Task: estimate the PBEsol on HSE06 geometries result for Al on Ge's site next to N on Ge's site in diamond-cubic Ge (Fd-3m) (at the measured lattice, charge -1, spin 1/2, about Cs symmetry, nucleus: Ge with 4 Ge at 2.45 Å, 4.06 Å from the atom with the most spin) (remark: this charge is never the stable one; the isotropic part lacks core polarization).
Answer: isotropic ⁷³Ge hyperfine coupling a -14.4 MHz and axial ⁷³Ge hyperfine coupling b (A∥ = a + 2b) -1.32 MHz